rhenium (P63/mmc, #194), under (0001)[1-100] shear, all other stress components relaxed by r2SCAN (remark: in r2SCAN the structure is unstable, or nearly so, even before it's strained) -> τ_true at shear strain γ = 8.4% 10.5 GPa, τ_true at shear strain γ = 8.8% 10.4 GPa, τ_true at shear strain γ = 9.2% 10.0 GPa, τ_true at shear strain γ = 9.6% 9.41 GPa, τ_true at shear strain γ = 10.5% 8.54 GPa
barium fluoride (Fm-3m, #225), fluorite structure, (001)[110] shear, other stress components relaxed by r2SCAN (remark: past the first instability in r2SCAN) -> τ_true at shear strain γ = 24.5% 4.95 GPa, τ_true at shear strain γ = 28% 5.08 GPa, τ_true at shear strain γ = 31.5% 4.95 GPa
RhSi (P213), B20 structure, in shear on (001) along [010], other stresses relaxed by PBEsol -> τ_true at shear strain γ = 1.4% 1.43 GPa, τ_true at shear strain γ = 3.5% 3.54 GPa, τ_true at shear strain γ = 7% 6.80 GPa, τ_true at shear strain γ = 10.5% 9.44 GPa, τ_true at shear strain γ = 12.2% 10.4 GPa, τ_true at shear strain γ = 14% 11.0 GPa
indium phosphide (F-43m, #216), ordered alloy with beryllium at a site fraction x = 1/8 on the indium sublattice, In7BeP8 (F-43m), uncharged cell, pure shear stress on (111) along [11-2], other stresses zero by PBEsol -> τ_true at shear strain γ = 42% 3.92 GPa